Simulation summary

Task: estimate the PBEsol result for PdSe2F (C2221).
Answer: B$_0$ 75 GPa

Task: estimate the HSEsol result for YGaTe$_2$ (Amm2).
Answer: calculated band-gap energy 0.5 eV

Task: estimate the optB88-vdW result for MgGeSb2O8 (C2/m).
Answer: ΔE$_f$ -1.7 eV/atom

Q: What does WC give for Cd$_6$SeS$_5$ (P$\bar{6}$2m)?
A: The effective mass of electrons is 0.08 m0.

Task: estimate the r²SCAN result for RhB (P-6m2).
Answer: ρλ along the c-axis 25.13 10⁻¹⁶ Ω m²

Q: What does PET-OMAD-S (machine-learned potential) give for La$_2$SSe$_2$ (Immm) (remark: without LO-TO splitting)?
A: The highest Γ-point phonon frequency is 239 cm^-1.

Measurements on CuAl (C2/m) find a formation enthalpy of -9.8 kcal/mol (298 K).
Q: What does HSE06 give for CuAl (Amm2)?
A: The ΔE$_f$ is 0.0 eV/atom.

Task: estimate the HSE06 result for Ba3SrAg4Se6 (Cm) (remark: without LO-TO splitting).
Answer: highest Γ-point phonon frequency 171 cm^-1